Within r2SCAN+rVV10, I-42d AgInS2(101) on I-42d CuInSe2(101) is found to have a work of separation of 1.23 J/m^2, a shortest nearest-neighbour distance across the interface of 2.28 Å and a potential step due to the interface dipole of 0.237 eV.
fluorite-type NiSi2(111) on a tetragonal SnO2(100) substrate was studied in r2SCAN+rVV10 (remark: this method failed a lab check: work of separation), where its work of separation equals 1.84 J/m^2.
cubic BaZrO3(100) contacted by cubic TiN(100), lattice match 2 was studied in r2SCAN+rVV10 with HSE06 band edges (remark: this method failed a lab check: a barrier's change between two metals on one substrate), where its Schottky barrier Φn equals 0.390 eV and its Schottky barrier Φp equals 4.29 eV.
cubic LuMg(100) on a cubic MgS(100) substrate was studied in r2SCAN+rVV10 (remark: this method failed a lab check: work of separation), where its work of separation equals 1.78 J/m^2.
a Ru contact on In2AsP(110) was studied in r²SCAN, where its interface energy equals 0.923 J/m^2.
a RhGe contact on InGaAs2(110) was studied in r²SCAN, where its interface energy equals 0.860 J/m^2.
F-43m GaSb(110) on Cmce LaOS(201) was studied in r2SCAN+rVV10 with HSE06 band edges, where its VBM of GaSb relative to LaOS equals 1.39 eV and its CBM of GaSb relative to LaOS equals -0.508 eV.
Within r2SCAN+rVV10 with HSE06 band edges, the cubic ZnS(100)/orthorhombic Y3TaO7(010) interface, lattice match 2 is found to have a VBM of ZnS relative to Y3TaO7 of 0.692 eV and a CBM of ZnS relative to Y3TaO7 of -0.969 eV.
Within a dielectric-dependent hybrid + spin-orbit coupling, the BiInO3/AgTaO3 heterojunction, pseudomorphic on NdScO3(001) is found to have a VBM of BiInO3 relative to AgTaO3 of 0.0314 eV, a computed energy gap of BiInO3 of 3.55 eV and a computed energy gap of AgTaO3 of 3.19 eV.
β-In0.5Ga1.5O3/β-Al0.25Ga1.75O3 on β-In0.25Ga1.75O3(010) was studied in a dielectric-dependent hybrid + spin-orbit coupling, where its CBM of β-Al0.25Ga1.75O3 relative to β-In0.5Ga1.5O3 equals 0.629 eV, its computed energy gap of β-In0.5Ga1.5O3 equals 4.45 eV and its computed energy gap of β-Al0.25Ga1.75O3 equals 5.05 eV.
Within r2SCAN+rVV10 with HSE06 band edges, the monoclinic ZrSe3(101)/orthorhombic BaNb2O6(021) interface is found to have a VBM of ZrSe3 relative to BaNb2O6 of 3.30 eV and a CBM of ZrSe3 relative to BaNb2O6 of -0.0972 eV.
Within r²SCAN, Sc3YO (P21/c, monoclinic) is found to have a shear elastic modulus of 43 GPa and a Young's modulus E of 107 GPa.
the GaSb0.4375As0.5625/Al0.4375In0.5625As heterojunction, pseudomorphic on InP(001) was studied in HSE06 + spin-orbit coupling, where its CBM of Al0.4375In0.5625As relative to GaSb0.4375As0.5625 equals 0.00237 eV, its VBM of GaSb0.4375As0.5625 relative to Al0.4375In0.5625As equals 0.600 eV, its computed energy gap of GaSb0.4375As0.5625 equals 0.690 eV and its computed energy gap of Al0.4375In0.5625As equals 1.29 eV.
Within r²SCAN, the (10-10) face of CoTa6B2 (P-62m, hexagonal) (no spin) is found to have a WF of 3.99 eV.
Within r2SCAN+rVV10, P6222 NbGe2(10-10) on Fd-3m Ge(110) is found to have a shortest nearest-neighbour distance across the interface of 2.43 Å and a potential step due to the interface dipole of -0.839 eV.
tetragonal CoGa3(111) on a trigonal CaI2(0001) substrate was studied in r2SCAN+rVV10, where its shortest nearest-neighbour distance across the interface equals 2.83 Å and its potential step due to the interface dipole equals 0.923 eV.